Calculated properties

Compound; System; Method; Change in activation energy on including ZPE, with the adsorbed state as the initial state [eV]; ΔE_ZPE of the TS with respect to the separated reactants [eV]; Zero-point correction to E_ads before reaction [eV]; Zero-point energy correction to the reaction energy from the separated reactants to the product [eV]
H-covered Si(001)-2×1 with rebonded SB steps; reaction SiCl2(g) + H* → SiHCl2* (insertion in a surface bond) at a surface Si atom that is rebonded to a step, 4.73 nm² cell; r²SCAN+rVV10; -0.01; 0.00; 0.01; 0.07